HISS run on self-trapped-hole peroxide state (q = +2) in a-In-Ga-Zn-O with In:Ga:Zn = 5:1:3, on atoms within a few Å of an O site at the top of the valence band, originally bonded to Zn at 1.98 Å, Ga at 1.99 Å, Zn at 2.16 Å, In at 2.16 Å (remark: a learned potential made the glass; not checked against measurements, and a related check on crystals missed; one site in one model) finished: charge-state transition level (+2/0) under the CBM = 1.62 eV, charge-state transition level (+2/0) referenced to the VBM = 1.35 eV